rhombohedral RhPd₂Au (#166) was studied in r2SCAN, where its mean Bader effective charge QB of Rh equals 0.09 e, its mean Bader effective charge QB of Pd equals -0.01 e and its mean Bader effective charge QB of Au equals -0.07 e.

Pd6CuAg (P4/mmm) was studied in r2SCAN, where its mean Bader effective charge QB of Pd equals -0.08 e, its mean Bader effective charge QB of Cu equals 0.32 e and its mean Bader effective charge QB of Ag equals 0.16 e.

RhPt12Ga3 (P4/mmm) was studied in r2SCAN, where its mean Bader effective charge QB of Rh equals 0.33 e, its mean Bader effective charge QB of Pt equals -0.28 e and its mean Bader effective charge QB of Ga equals 1.00 e.

Within r2SCAN, monoclinic K₃Pr₂PmO₆ (#12) is found to have a mean Bader effective charge QB of K of 0.81 e, a mean Bader effective charge QB of Pr of 2.11 e, a mean Bader effective charge QB of Pm of 2.10 e and a mean Bader effective charge QB of O of -1.46 e.